Q: What does HSE06 with spin-orbit coupling where it matters, at 300 K give for SrGa2N2 (space group R-3m)?
A: The HSE06 density-of-states hole mass m_dh is 0.55 mₑ.

Q: What does HSE06 with spin-orbit coupling where it matters, at 300 K give for MgIn2GeN4 (space group I-4)?
A: The HSE06 density-of-states hole mass m_dh is 2.89 mₑ.

Task: estimate the HSE06 with spin-orbit coupling where it matters, at 300 K result for Cs2KSb (space group F-43m).
Answer: HSE06 density-of-states hole mass m_dh 2.69 mₑ

Q: What does HSE06 with spin-orbit coupling where it matters, at 300 K give for AlSiP (space group Pmn2_1)?
A: The HSE06 density-of-states hole mass m_dh is 0.87 mₑ.

Q: What does HSE06 with spin-orbit coupling where it matters, at 300 K give for RhSiSe (space group Pbca)?
A: The HSE06 density-of-states hole mass m_dh is 1.62 mₑ.

Task: estimate the HSE06 with spin-orbit coupling where it matters, at 300 K result for GeSeS (space group P4_2mc) (carriers: holes).
Answer: HSE06 density-of-states hole mass m_dh 3.42 mₑ

Q: What does HSE06 with spin-orbit coupling where it matters, at 300 K give for Mg2CdAs2 (space group P-3m1)?
A: The HSE06 density-of-states hole mass m_dh is 1.82 mₑ.

Task: estimate the HSE06 with spin-orbit coupling where it matters, at 300 K result for LiMg2Sc2AsS4 (space group C2/m) (carriers: holes).
Answer: HSE06 density-of-states hole mass m_dh 0.86 mₑ

Q: What does HSE06 give for CaPbSe2 (space group P4/mmm)?
A: The HSE06 density-of-states hole mass m_dh is 0.11 mₑ, the density of states effective mass for electrons m_de with the HSE06 hybrid functional is 0.10 mₑ, the valence band complexity factor N_v*K* from HSE06 is 1.6, the smallest principal hole effective mass (HSE06) is 0.07 mₑ, the largest principal hole effective mass (HSE06) is 0.09 mₑ and the HSE06 minimum direct VB1–VB2 splitting near the VBM is 1.63 eV.

Task: estimate the HSE06 with spin-orbit coupling where it matters, at 300 K result for CaGa2N2 (space group R-3m).
Answer: HSE06 density-of-states hole mass m_dh 0.74 mₑ

Task: estimate the HSE06 with spin-orbit coupling where it matters, at 300 K result for LiSH (space group P4/nmm).
Answer: HSE06 density-of-states hole mass m_dh 1.74 mₑ

Task: estimate the HSE06 with spin-orbit coupling where it matters, at 300 K result for Zr4TeS11 (space group Pm) (carriers: holes).
Answer: HSE06 density-of-states hole mass m_dh 1.48 mₑ

Q: What does HSE06 with spin-orbit coupling where it matters, at 300 K give for MgSi5C5 (space group P3m1)?
A: The HSE06 density-of-states hole mass m_dh is 1.69 mₑ.